Computed values

RPBE on rescaled r2SCAN geometries run on Os (osmium) [P63/mmc, No. 194] (remark: not checked against measurements) finished: bulk Sharvin conductance per unit area in the [1-100] direction at 300 K = 1.12 ×10¹⁵ S/m²